First-principles data

When the (001) Cu2RhSe4 surface in #10 (17.1 Å thick layer) is calculated with DFT (r2SCAN), the surface energy is 0.50 J/m². When the (110) TaNbMoCr surface in #216 (8.9 Å thick layer) is calculated with hybrid DFT (HSE06) (remark: doubtful: it includes the strain energy of another functional's geometry), the surface energy is 2.89 J/m². When the (100) NaLiSeO4 surface in #82 (7.9 Å thick layer) is calculated with DFT (r2SCAN), the surface energy is 0.37 J/m². We ran DFT (PBEsol) on the (110) Mg3La4Y surface in #123 (8.2 Å thick layer) and found that its surface energy is 0.88 J/m². When the (101) Sr2Cu surface in #140 (12.9 Å thick layer) is calculated with HSEsol (remark: doubtful: it includes the strain energy of another functional's geometry), the surface energy is 0.40 J/m². We ran WC on the (110) SrCu3Ge2 surface in #12 (7.8 Å thick layer) (remark: doubtful: it includes the strain energy of another functional's geometry) and found that its surface energy is 1.33 J/m². We ran HSEsol on the (110) surface of Ru4FeGa5 in P4/mmm (4.2 Å film) (remark: doubtful: it includes the strain energy of another functional's geometry) and found that its surface energy is 1.94 J/m². We ran hybrid DFT (HSE06) on the (100) Pb2HgS3 surface in #12 (6.0 Å thick layer) and found that its surface energy is 0.50 J/m².